Compound  Symmetry  System  Functional  Remark  Result
an isolated pair of neutral Na and Co atoms  -  lowest electronic state found  scalar-relativistic r2SCAN  -  energy of the next electron configuration found above the lowest (1.8 Å apart) 0.37 eV; energy of the next electron configuration found above the lowest (2 Å apart) 0.21 eV; energy of the next electron configuration found above the lowest (2.2 Å apart) 0.12 eV
cation-anion co-doped m-HfO2 (P21/c), La on 12.5% of cation sites, F on 6.25% of anion sites  -  zero stress, one Hf28La4O60F4 special quasirandom structure (SQS)  r2SCAN+rVV10  -  effective coordination number of F 2.6; mean bond length of F 2.251 Å
ferroelectric t-BaTiO3(001) (P4mm) between (001)-oriented palladium plates with no voltage across them  -  17 cation planes thick, ending in BaO, fcc Pd strained to fit the film, abrupt single-domain model, at the interface that the polarization points toward  r2SCAN+rVV10  not checked against measurements  distance from the film's outermost cations to the electrode's first plane 2.89 Å; buckling of the electrode's first plane 0.15 Å; Bader charge of the nearer half of the electrode -1.29 e/nm²; mean Bader charge of the film's outermost O -1.24 e; greatest height of the film's O beyond its outermost cations -0.11 Å
the aqueous cleavage of the Si-Si bond of SiH2(OH)-Si(OH)3 (a cluster model of silicon) by HF2⁻  -  3 further explicit waters, etchant at 1 mol/L, associative path  ωB97M-V/C-PCM//B3LYP-D4  this method missed its lab check  Gibbs energy of the third intermediate relative to the separated reactants (with the bond broken and a new group on the center, 25 °C) 48.0 kJ/mol; Gibbs energy of the fourth intermediate relative to the separated reactants (with the bond broken and a new group on the center, 25 °C) 44.8 kJ/mol; Gibbs energy of the fifth transition state relative to the separated reactants (2 H transfers, 25 °C) 58.8 kJ/mol; Gibbs energy of the product complex relative to the separated reactants (25 °C) -150.4 kJ/mol
Ru  Fm-3m, No. 225  three-layer (111) twin lamella, two-interface total  LDA on r2SCAN geometries  not checked against measurements  fault energy -529 mJ/m²
zinc-blende SiGe  -  silicon-site vacancy next to an interstitial hydrogen atom, an ordered alloy, charge -1, spin 1, about C3v symmetry, nucleus: Si with 4 Ge at 2.40 Å, 2.4 Å from the atom with the most spin, mean of 3 alike  r2SCAN on HSE06 geometries  -  net spin on the atom (in its Voronoi cell) 0.024 electrons
monoclinic HfO2  P21/c  W on Hf's site, charge +1, spin 1/2, about C1 symmetry, nucleus: Hf with 7 O at 2.03 to 2.24 Å, 3.3 Å from the atom with the most spin  PBEsol on HSE06 geometries  -  net spin on the atom (in its Voronoi cell) 0.002 electrons
diamond cubic Si  -  substitutional zinc next to an interstitial fluorine atom, charge +1, spin 1, about Cs symmetry, nucleus: Zn with 1 F at 2.09 Å and 3 Si at 2.42 to 2.44 Å, part of the defect, 2.44 Å from the atom with the most spin  DD-PBE0 on HSE06 geometries  the ground state is unsure; not fully relaxed; sensitive to the k-mesh  quadrupole coupling eQVzz/h of ⁶⁷Zn 29.6 MHz; net spin on the atom (in its Voronoi cell) 0.200 electrons
wurtzite AlN  P63mc  C on N's site next to a vacancy of N, charge +1, spin 1/2, about Cs symmetry, nucleus: N with 4 Al at 1.89 to 1.92 Å, 3.7 Å from the atom with the most spin  HSE06  -  isotropic ¹⁴N hyperfine coupling a 6.18 MHz; axial ¹⁴N hyperfine coupling b (A∥ = a + 2b) 1.72 MHz; quadrupole coupling eQVzz/h of ¹⁴N 0.62 MHz; field-gradient asymmetry η 0.13; net spin on the atom (in its Voronoi cell) 0.033 electrons; net s spin on the atom (in its PAW sphere) 0.002 electrons
single Ir adatom at an A-type step on Ir(111) with Ge in every other edge site  -  -  r2SCAN+rVV10  this method missed its lab check on metal adatoms; the added element's arrangement is assumed; one such structure, met by chance  adsorption energy from the free atom, once it has entered or rearranged the surface -8.204 eV
cubic CeO2  -  interstitial fluorine atom  DD-RSH-CAM  a lower state may be missing; this method missed its lab check  lowest stable charge -1 e
complex of VOCl2 with SiH3Cl produced in the gas-phase abstraction reaction between VOCl3 and SiH3  -  spin multiplicity 2  ωB97M-V//ωB97X-D3(BJ)  not checked against measurements  enthalpy at 298 K relative to the separated reactants -243.5 kJ/mol